Within DFT-LDA, BaIrNiCu (R3m) (-0.8% equibiaxial strain in (0001)) is found to have a density of states within about 0.2 eV of the Fermi level of 0.688 states/eV per atom, an energy relative to the unstrained cell of 2.703 meV/atom and a mean in-plane stress, positive in tension of -2.770 GPa.
HfPtSe2Te2 (Pm) was studied in rVV10, where its density of states within about 0.2 eV of the Fermi level equals 0.217 states/eV per atom, its shear modulus (Hill average) equals 14.98 GPa, its Young's modulus (Hill average) equals 38.97 GPa and its Poisson's ratio (Hill average) equals 0.301.
VRu2 (Immm) (+1.6% biaxial strain in the (100) plane, other dimensions held) was studied in r²SCAN, where its density of states within about 0.2 eV of the Fermi level equals 1.329 states/eV per atom, its mean Fermi velocity equals 3.297 10⁵ m/s, its energy relative to the unstrained cell equals 13.28 meV/atom and its mean in-plane stress, positive in tension equals 9.534 GPa.
WRu2Cu (Fm-3m) was studied in revTPSS, where its density of states within about 0.2 eV of the Fermi level equals 1.083 states/eV per atom and its mean Fermi velocity equals 3.083 10⁵ m/s.